Calculated properties

2H-MoS2 in P63/mmc, vacancy of Mo next to interstitial H, 2H polytype, at the measured lattice, charge -3, Cs symmetry, local vibrational mode: the highest of 3, mainly a stretch of S-H
functional: DFT-r2SCAN
remark: the structure may be metastable in r2SCAN
ν_anh(0→1) of the uncoupled mode: 2435 cm⁻¹
anharmonic wavenumber of the first overtone: 4745 cm⁻¹
anharmonic fundamental frequency with H replaced by D: 1773 cm⁻¹
ν(H)/ν(D) (anharmonic): 1.374
relative anharmonic shift from the harmonic wavenumber: -4.8 %